Calculated properties

1. the reaction CH4* → CH3* + H* on Si-terminated IrSi(011) (axes b < a < c): rev-vdW-DF2 stretched C-H bond length in the TS geometry (bond breaking) 1.40 angstrom, ν‡ (magnitude of the imaginary frequency, fixed slab) 1160 cm-1, net Bader charge on the adsorbate in the activated complex -0.24 e, zero-point energy contribution to the forward activation barrier -0.11 eV
2. elementary step cyclo[CH2CH2CH2CH2CH2CH2]* → cyclo[CH2CH2CH2CH2CH2CH]* + H* on the Ru(10-15) surface: rev-vdW-DF2 stretched C-H bond length in the TS geometry (bond breaking) 1.57 angstrom, ν‡ (magnitude of the imaginary frequency, fixed slab) 855 cm-1, net Bader charge on the adsorbate in the activated complex -0.11 e, zero-point energy contribution to the forward activation barrier -0.21 eV
3. reaction Mo(N(CH3)2)* + O* → Mo(CH3NCH2)* + OH* on Mo(110): rev-vdW-DF2 stretched C-H bond length in the TS geometry (bond breaking) 1.49 angstrom, H-O separation at the saddle point for the nascent bond 1.23 angstrom, ν‡ (magnitude of the imaginary frequency, fixed slab) 1355 cm-1, net Bader charge on the adsorbate in the activated complex -1.35 e, zero-point energy contribution to the forward activation barrier -0.17 eV
4. dissociation of adsorbed CHCHO into adsorbed CHCO and H on W(110): rev-vdW-DF2 stretched C-H bond length in the TS geometry (bond breaking) 1.37 angstrom, ν‡ (magnitude of the imaginary frequency, fixed slab) 486 cm-1, net Bader charge on the adsorbate in the activated complex -1.50 e, zero-point energy contribution to the forward activation barrier -0.12 eV